Computed values

| Compound | Symmetry | System | Method | Remark | Result |
|---|---|---|---|---|---|
| Li5PS4Cl2 | Amm2, orthorhombic | - | DFT (r2SCAN) | - | hole mass (harmonic mean over directions) 1.470 m_e |
| CdAl2Se2Te2 | C2, monoclinic | (001) plane strained biaxially by -3% | PW91 | - | hole mass (harmonic mean over directions) 0.299 m_e |
| RbLiTa2O6 | R32, rhombohedral | - | DFT-PBE | doubtful | hole mass (harmonic mean over directions) 1.847 m_e |
| InGaAl2O6 | Cm, monoclinic | shear strain of +0.75% between the [001] and [010] directions | DFT-PBEsol | - | hole mass (harmonic mean over directions) 4.163 m_e; energy relative to the unstrained cell 0.063 meV/atom; shear stress 0.249 GPa |